1. Co-Ga-Sn compound Co2Ga2Sn (P-3m1, no. 164): SG4 average volume per atom 14.7 Å³ per atom
2. niobium monoxide (Pm-3m, no. 221): HSE06 hybrid DFT density of states N(E) averaged over approximately EF ± 0.2 eV 0.236 states/eV per atom
3. indium niobate (P2/c, no. 13), ε_[010] = +1%, uniaxial: G0W0+BSE optical transition energy (median) 8.148 eV
4. strontium lead silicide (SrPbSi) (Pnma, no. 62): vdW-DF-cx density of states N(E) averaged over approximately EF ± 0.4 eV 0.521 states/eV per atom
5. chalcopyrite CuTlTe2: DFT (PBEsol) density of states N(E) averaged over approximately EF ± 0.2 eV 0.131 states/eV per atom
6. lutetium nickel oxide (Lu2Ni2O7) (Fd-3m, no. 227): BEEF-vdW average volume per atom 10.9 Å³ per atom
7. Hf2Fe7 (C2/m), +1.12% shear strain between [100] and [010]: r2SCAN meta-GGA density of states N(E) averaged over approximately EF ± 0.2 eV 0.548 states/eV per atom, spin polarization near the Fermi level -15.72 %, highest spin moment of any atom 2.644 μB, strain energy 0.470 meV atom⁻¹, shearing stress 0.961 GPa
8. V2Cu (P-3m1): DFT (PBEsol) density of states N(E) averaged over approximately EF ± 0.2 eV 1.224 states/eV per atom